compound & space group & case & theory & remark & result \\
\hline
trigonal Al3AsPSb & #156 & - & HSE06 & - & calculated maximum gap around the Fermi energy 1.169 eV; calculated E_LUMO − E_HOMO 1.169 eV \\
monoclinic ordered SnS1.5Se0.5 & #6 & - & LDA & - & calculated E_gap 0.54 eV \\
hexagonal Pb2W (11-20) surface & #180 & 10.2 Å film & GGA-PBEsol & doubtful: it includes the strain energy of another functional's geometry & surface energy γ -0.12 J/m2 \\
cubic MoRe2Ti (110) surface & #225 & 11.0 Å film & GGA-PBE & - & nearest-neighbor distance averaged over all atoms 2.640 Å; extent of the slab's atomic coordinates along the surface normal 8.947 Å; shortest nearest-neighbor distance 2.591 Å \\